Computed values

At the HSE level, orthorhombic NbRu6Ti5 [Immm, No. 71] shows a computed band gap of 0.00 eV.